| formula | symmetry | functional | result |
|---|---|---|---|
| TiGeO4 | P21212 | DFT (r2SCAN) | density 5.28 g/cm³; energy above competing phases 48 meV/atom; cohesive energy 5.85 eV/atom |
| LaSbTe | P4/nmm | r2SCAN+D4 | volume 31.2 Å³/atom |
| AuSrSi | P-6m2 | DFT (r2SCAN) | phonon-limited resistivity at 300 K 22.8 μΩ cm |
| K2NiF4-type dicalcium germanate | I4/mmm | DFT (r2SCAN) | net magnetic moment 0.00 μB/atom |